Crystal & Space group & Case & Method & Remark & Result & expt. \\
\hline
Bi$_{4}$O$_{4}$Se$_{3}$ & No. 38 & - & r²SCAN+SOC & The undoped crystal's own electrons and holes change the coefficient by 10 μV/K or more up to 10¹⁹ per cm³ at 600 K and up to 10¹⁹ at 900 K, and the second set's often at heavier doping and lower temperature too. Those values hang on the gap, and on giving electrons and holes the same relaxation time. r2SCAN usually makes a gap too narrow. HSE06 gives these bands a gap of 0.71 eV & intrinsic conductivity per unit relaxation time (σ/τ) at T = 300 K 0.0015 ×10¹⁸ per Ω m s; intrinsic conductivity per unit relaxation time (σ/τ) at T = 600 K 0.15 ×10¹⁸ per Ω m s; intrinsic conductivity per unit relaxation time (σ/τ) at T = 900 K 0.86 ×10¹⁸ per Ω m s & - \\
Pb2BiAuTe2S3 & Pmmn & at 300 K & r²SCAN+rVV10 & metallic, and in good metals electrons carry most of the heat; the lattice part leaves out scattering by electrons, so may be too high & κ$_{ph}$ ∥ a 1.9 W m⁻¹ K⁻¹; κ$_{ph}$ ∥ b 1.2 W m⁻¹ K⁻¹; lattice thermal conductivity κ$_{l}$ in the c direction 0.39 W m⁻¹ K⁻¹ & - \\
C49 HfSi$_{2}$ & - & - & r²SCAN & - & ρ$_{a}$(300 K) 14 uOhm cm; resistivity ρ$_{b}$ at T = 300 K 37 uOhm cm; resistivity ρ$_{c}$ at T = 300 K 12 uOhm cm & resistivity = 62 μΩ cm (bulk material, depends strongly on preparation), resistivity = 60 μΩ cm (orthorhombic, 298 K) \\
MgSiAsP & No. 24 & - & HSE06+SOC & - & undoped Seebeck coefficient at 900 K in the density-of-states scattering model -884 μV K⁻¹ & - \\
ZrSc$_{3}$Ag$_{3}$S$_{8}$ & No. 166 & electrons as charge carriers & HSE06+SOC & - & thermoelectric power (TEP) at 900 K with doping of 1e+18 per cubic centimetre -785 μV K⁻¹; thermoelectric power (TEP) at 900 K with doping of 1e+19 per cubic centimetre -586 μV K⁻¹; thermoelectric power (TEP) at 900 K with doping of 1e+20 per cubic centimetre -389 μV K⁻¹; thermoelectric power (TEP) at 900 K with doping of 1e+21 per cubic centimetre -200 μV K⁻¹ & - \\
Pb2TiO4 & Pnma & holes & r²SCAN+SOC & - & thermoelectric power (TEP) at 600 K with doping of 1e+18 per cubic centimetre 708 μV K⁻¹; thermoelectric power (TEP) at 600 K with doping of 1e+19 per cubic centimetre 510 μV K⁻¹; thermoelectric power (TEP) at 600 K with doping of 1e+20 per cubic centimetre 314 μV K⁻¹; thermoelectric power (TEP) at 600 K with doping of 1e+21 per cubic centimetre 134 μV K⁻¹ & - \\
C$_{4}$H$_{5}$ON$_{2}$I & No. 2 & hole carriers & r²SCAN+SOC & - & peak τ-scaled power factor σS²/τ at 300 K 7.7 ×10¹⁰ W/(m K² s); peak τ-scaled power factor σS²/τ at 600 K 14 ×10¹⁰ W/(m K² s); peak τ-scaled power factor σS²/τ at 900 K 16 ×10¹⁰ W/(m K² s) & - \\
ordered Mg$_{0.75}$Hg$_{0.25}$S & No. 215 & - & r²SCAN & - & ε(0) 8.5 & - \\
HfZrON2 & I4mm & electrons & r²SCAN+SOC & - & thermoelectric power (TEP) at 900 K with doping of 1e+18 per cubic centimetre -603 μV K⁻¹; thermoelectric power (TEP) at 900 K with doping of 1e+19 per cubic centimetre -405 μV K⁻¹; thermoelectric power (TEP) at 900 K with doping of 1e+20 per cubic centimetre -208 μV K⁻¹; thermoelectric power (TEP) at 900 K with doping of 1e+21 per cubic centimetre -45 μV K⁻¹ & - \\
Sr2AuP & P21/m & - & r²SCAN+rVV10 & - & mean onsite force constant of the strontium atoms 72 N/m; mean onsite force constant of the gold atoms 52 N/m; mean onsite force constant of the phosphorus atoms 62 N/m & - \\
ZrMgBi$_{2}$O$_{6}$ & No. 146 & at a temperature of 300 K & r²SCAN & - & κ$_{ph}$ ∥ a 2.5 W m⁻¹ K⁻¹; κ$_{ph}$ ∥ b 2.5 W m⁻¹ K⁻¹; lattice thermal conductivity κ$_{l}$ in the c direction 2.5 W m⁻¹ K⁻¹ & - \\
La6TeO12 & R-3 & at 600 K & r²SCAN & - & frequency ω at which the normalized cumulative κ$_{L}$ of 100 nm grains reaches 50% 58 cm^-1; frequency ω at which the normalized cumulative κ$_{L}$ of 100 nm grains reaches 90% 157 cm^-1 & - \\
ZnBa$_{3}$O$_{4}$ & No. 167 & electrons as charge carriers & r²SCAN+SOC & - & thermoelectric power (TEP) at 900 K with doping of 1e+18 per cubic centimetre -684 μV K⁻¹; thermoelectric power (TEP) at 900 K with doping of 1e+19 per cubic centimetre -485 μV K⁻¹; thermoelectric power (TEP) at 900 K with doping of 1e+20 per cubic centimetre -289 μV K⁻¹; thermoelectric power (TEP) at 900 K with doping of 1e+21 per cubic centimetre -106 μV K⁻¹ & - \\
RbZn$_{2}$BO$_{3}$Br$_{2}$ & No. 155 & - & r²SCAN & - & maximum thickness-shear electromechanical coupling coefficient k² 1.3 %; maximum effective transverse piezoelectric coefficient e$_{31}$,f 0.16 C/m2; largest energy harvesting figure of merit e$_{31}$,f²/ε 0.69 GPa & - \\
Ca2LaNbO6 & R3 & - & r²SCAN & - & maximum Pockels coefficient r$_{max}$ 12.3 pm/V; largest product of the cubed refractive index and the Pockels coefficient 98.8 pm/V; maximum electro-optic figure of merit n³r/ε (ε along the field) 4.60 pm/V & - \\
Mn4P6ON12 & I-43m & at 300 K & r²SCAN & - & frequency ω at which the normalized cumulative κ$_{L}$ reaches 50% 66 cm^-1; frequency ω at which the normalized cumulative κ$_{L}$ reaches 90% 132 cm^-1 & - \\
chalcopyrite SnBeAs$_{2}$ & No. 122 & - & r²SCAN & signs depend on the cell's orientation & piezo constant e14 -0.07 C/m2; piezo constant e36 -0.07 C/m2 & - \\
V$_{2}$Sr$_{3}$O$_{6}$ & No. 2 & - & r²SCAN+U & - & F$_{vib}$(50 K) 56 meV per atom; F$_{vib}$(100 K) 54 meV per atom; F$_{vib}$(200 K) 44 meV per atom; F$_{vib}$(298 K) 25 meV per atom; F$_{vib}$(600 K) -71 meV per atom; F$_{vib}$(1000 K) -255 meV per atom & - \\
Sr$_{3}$TeSe$_{2}$ & No. 164 & - & r²SCAN+rVV10 & without LO-TO splitting & highest phonon wavenumber at q = 0 (without LO–TO splitting) 180 cm^-1 & - \\
B$_{4}$C & No. 8 & - & r²SCAN & - & slope of E$_{g}$(T) at 300 K from lattice expansion alone 0.01 meV/K; band gap shift due to zero-point lattice expansion 11 meV; ΔE$_{g}$(300 K) from thermal expansion (incl. zero-point) 12 meV & - \\
Al$_{2}$ScCON & No. 166 & - & r²SCAN & - & root mean square atomic displacement (O, ∥ c, 298 K) 0.062 Å; r.m.s. amplitude of thermal vibration of O transverse to the c-axis at T = 298 K 0.071 Å; root mean square atomic displacement (N, ∥ c, 298 K) 0.064 Å; r.m.s. amplitude of thermal vibration of N transverse to the c-axis at T = 298 K 0.059 Å & - \\
CuCo4GaS8 & F-43m & - & r²SCAN & signs depend on the cell's orientation & bare electronic contribution to r$_{41}$ -0.56 pm/V & - \\
CdYCsSe$_{3}$ & No. 63 & hole carriers & r²SCAN+SOC & - & thermoelectric power (TEP) at 300 K with doping of 1e+18 per cubic centimetre 498 μV K⁻¹; thermoelectric power (TEP) at 300 K with doping of 1e+19 per cubic centimetre 305 μV K⁻¹; thermoelectric power (TEP) at 300 K with doping of 1e+20 per cubic centimetre 146 μV K⁻¹; thermoelectric power (TEP) at 300 K with doping of 1e+21 per cubic centimetre 37 μV K⁻¹ & - \\
BaSn(PO4)2 & P-3 & - & r²SCAN & - & maximum phonon frequency 1179 cm^-1; highest longitudinal-optic mode frequency at the Brillouin zone centre 1179 cm^-1; centroid of the phonon DOS 471 cm^-1; Debye temperature θ$_{D}$ from the average phonon frequency 903 K; largest gap in the vibrational density of states (VDOS) 339 cm^-1; E$_{ZPE}$ 87.6 meV per atom & - \\